Computed values

Q: What does r2SCAN meta-GGA give for TiTa₄B₆ (No. 65)?
A: The net moment is 0.0 μB/atom.

Task: estimate the r2SCAN meta-GGA result for ZrMoAl₆ (No. 123).
Answer: net moment 0.0 μB/atom

Task: estimate the r2SCAN meta-GGA result for Y₂MgIr₂ (No. 71).
Answer: net moment 0.0 μB/atom

Q: What does r²SCAN+U give for ferrous titanate (No. 9)?
A: The net moment is 0.0 μB/atom.